Calculated properties

Zr3Ge [Pm-3n], on the lattice of Nb3Ge
functional: WC
calculated band gap: 0.00 eV
measured: unstrained Zr3Ge (tP32 (Ti3P), P42/n): band gap = 0 eV (a metal, no gap)

zinc-blende beryllium sulfide [F$\bar{4}$3m, no. 216], +1.5% biaxial strain in the (111) plane
functional: GGA-PBEsol
calculated band gap: 2.86 eV
measured: unstrained BeS (F-43m): band gap = 5.5 eV

LiNi$_{4}$Sb$_{2}$ [R$\bar{3}$m, no. 166]
functional: HISS
remark: doubtful: it relaxed to a cell whose proportions differ from the given one's by over 8%
calculated band gap: 0.00 eV

C$_{14}$H$_{12}$N$_{2}$O$_{4}$ [P$\bar{1}$, no. 2]
functional: r2SCAN+D3(BJ)
calculated band gap: 3.18 eV

Y$_{2}$CrPt$_{3}$Si$_{4}$ [P$\bar{4}$m2, no. 115]
functional: r2SCAN+rVV10
calculated band gap: 0.00 eV

BiN$_{2}$F$_{5}$ [Immm, no. 71]
functional: r2SCAN+D3(BJ)
calculated band gap: 2.89 eV

VSe2 [R3m]
functional: HSE06+D3(BJ)
calculated band gap: 0.00 eV

Cd$_{7}$MgS$_{6}$Se$_{2}$ [P3m1, no. 156]
functional: HSE06
calculated band gap: 1.88 eV

Zr$_{4}$In$_{2}$AlGa [Cmmm, no. 65], +1% biaxial strain in the (001) plane
functional: HSE06
calculated band gap: 0.00 eV

C$_{18}$H$_{4}$F$_{4}$N$_{4}$S$_{4}$ [P$\bar{1}$, no. 2], at 3 GPa
functional: r2SCAN+D3(BJ)
calculated band gap: 0.99 eV

LiTaSe$_{2}$ [P6$_{3}$/mmc, no. 194], on the lattice of LiTaS2
functional: GW (G₀W₀@PBE)
calculated band gap: 1.00 eV

IrBiSe [P2$_{1}$3, no. 198], +0.8% uniaxial strain along [111]
functional: DD-r2SCANH
calculated band gap: 0.99 eV